Computed values

RPBE ΔSCF on r2SCAN+rVV10 geometries run on Ir(111), with a quarter layer of O in fcc hollows (2×2), surface Ir atom (bonded to 9 Ir, and to C and Mo of the adsorbate; 1.0 Å below the adsorbate-free surface's top heavy atom; one of 3 alike) beside reacted Mo(CO)6 (split into C5MoO5 (on Ir and O) and CO (on Ir)), coverage 0.98 per nm² (remark: its lab check passed, but had no case like this; other products may be lower) finished: EB(Ir 4f7/2) (EF = 0, calibrated to one experimental line) = 60.68 eV, Ir 4f7/2 BE shift from the substrate signal = -0.12 eV